{"formula": "amorphous Si3N4 surface terminated with 4.3 NH2 and 4.3 NH per nm²", "case": "etch step (*N)3Si(OH) + H2O(g) + H2O(g) → (*N)2Si(OH)2 + *NH + H2O(g) (H2O breaking the Si-N back bond, with a second H2O as the proton's relay), at the Si that starts bonded to O at 1.65, N at 1.74, N at 1.75 and N at 1.77 Å, whose 1.75 Å bond breaks, 1.16 nm² cell", "xc": "transition-state theory on rev-vdW-DF2//r2SCAN+rVV10", "remark": "r2SCAN+rVV10 missed its lab check on barriers; a lower path may exist; its edge-sharing tetrahedra may be unusually reactive; one patch of a glass that a learned potential made; one site of one small amorphous model; the surface is metastable, as it has a lower form", "log₁₀ of the surface reaction rate constant k (s⁻¹) from the adsorbed state at 25 °C": -33.2, "log₁₀ of the surface reaction rate constant k (s⁻¹) from the adsorbed state at 250 °C": -14.5, "log₁₀ of the surface reaction rate constant k (s⁻¹) from the adsorbed state at 600 °C": -4.6}
{"formula": "OH-terminated amorphous SiO2 (4.1 OH/nm²)", "case": "reaction O-H* + O-POCl2* → (O)2POCl* + HCl (later ligand exchange; following O-H* + POCl3 → O-POCl2* + HCl; the grafted P is bonded to one O of the surface), 1.45 nm² cell", "xc": "transition-state theory on HSE06-D3(BJ)//r2SCAN+rVV10", "remark": "r2SCAN+rVV10 missed its lab check on barriers; one patch of a glass that a learned potential made", "base-10 logarithm of the barrier-crossing rate constant in s⁻¹ at 100 °C": -14.3, "base-10 logarithm of the barrier-crossing rate constant in s⁻¹ at 200 °C": -8.8, "base-10 logarithm of the barrier-crossing rate constant in s⁻¹ at 300 °C": -5.3, "base-10 logarithm of the barrier-crossing rate constant in s⁻¹ at 400 °C": -2.8}